First-principles data

film of TaN(10-10) (P-6m2) on orthorhombic PtF4(100) by r2SCAN+rVV10 with HSE06 band edges (remark: this method failed a lab check: a barrier's change between two metals on one substrate) -> electron barrier height 1.08 eV, hole barrier height 2.22 eV
CdTe/Zn0.4375Cd0.5625Te interface on a (110) Zn0.4375Cd0.5625Te substrate by HSE06 + spin-orbit coupling -> conduction band lineup (Zn0.4375Cd0.5625Te measured from CdTe) 0.132 eV, valence band lineup (CdTe measured from Zn0.4375Cd0.5625Te) 0.137 eV, theoretical E_g(CdTe) 1.23 eV, theoretical E_g(Zn0.4375Cd0.5625Te) 1.50 eV